Computed values

the L21 AlFe2Nb (110) surface (8.4 Å thick film) was studied in DFT-r2SCAN (remark: doubtful), where its E_vac − E_F equals 4.44 eV.
Within DFT-PBEsol, a (100)-oriented slab of CoFe4 (film thickness ~11 Å, {211}-oriented with respect to the parent cubic axes, Ru in place of the outermost Fe) is found to have an E_vac − E_F of 4.85 eV.
Within DFT-PBEsol, the Ge2Sn (11-20) surface (P-3m1) (8.4 Å layer with hydrogen surface passivation) is found to have a computed electronic band gap of 0.75 eV.
Neutral antisite Ga on the In sublattice (site 1 of 3) in Ga3In3PAs5 (P3m1) (36-atom supercell, elemental reference states) was studied in DFT-PBE (remark: doubtful), where its defect formation enthalpy ΔH_f equals -0.32 eV.